DFT results

Mg6Se2STe3 (space group P-62m, No. 189) was studied in HSE06+D3(BJ) (remark: doubtful: it includes the strain energy of another functional's geometry), where its mixing energy relative to Mg2STe and Mg2SeTe in the P-6m2 structure equals -0.305 meV/atom.